Computed values

| Compound | Space group | System | Functional | Remark | Result |
|---|---|---|---|---|---|
| zinc-blende SiC | - | Si-site B, 3C polytype, charge 0, spin 1/2, about C3v symmetry | DD-PBE0 on HSE06 geometries | - | total boron spin population 0.03 electrons; total carbon spin population 0.90 electrons; total silicon spin population 0.07 electrons |
| quartz (SiO2) | P3221 | N-B pair (N_O–B_Si), charge +1, spin 1/2, about C1 symmetry | PBEsol on HSE06 geometries | - | total boron spin population 0.00 electrons; total nitrogen spin population 0.60 electrons; total oxygen spin population 0.39 electrons; total silicon spin population 0.01 electrons |
| hexagonal BN | - | nitrogen–boron divacancy (V_N–V_B), at the measured lattice, charge -1, spin 1/2, about C2v symmetry | DD-PBE0 on HSE06 geometries | - | total boron spin population 0.01 electrons; total nitrogen spin population 0.99 electrons |
| beta-Si3N4 | - | C-B pair (C_Si–B_Si), charge +1, spin 1, about Cs symmetry | PBEsol on HSE06 geometries | - | total boron spin population -0.01 electrons; total carbon spin population 0.01 electrons; total nitrogen spin population 1.96 electrons; total silicon spin population 0.05 electrons |
| wurtzite GaN | P63mc | B on Ga's site, charge +1, spin 1/2, about C3v symmetry | DD-PBE0 on HSE06 geometries | - | total boron spin population 0.00 electrons; total gallium spin population -0.01 electrons; total nitrogen spin population 1.01 electrons |
| Si | - | S-B pair (S_Si–B_Si), charge 0, spin 1/2, about C3v symmetry | PBEsol on HSE06 geometries | probably depends on the cell's size | total boron spin population 0.17 electrons; total sulfur spin population 0.03 electrons; total silicon spin population 0.80 electrons |
| zinc-blende Si0.5Ge0.5 | - | interstitial B atom, an ordered alloy, charge 0, spin 1/2, about Cs symmetry | DD-PBE0 on HSE06 geometries | this charge is never the stable one | total boron spin population 0.01 electrons; total germanium spin population 0.66 electrons; total silicon spin population 0.33 electrons |
| sinoite (Si2N2O) | - | H-B pair (H_i–B_Si), charge +1, spin 1/2, about C1 symmetry | PBEsol on HSE06 geometries | - | total boron spin population -0.01 electrons; total hydrogen spin population 0.00 electrons; total nitrogen spin population 0.86 electrons; total oxygen spin population 0.14 electrons; total silicon spin population 0.00 electrons |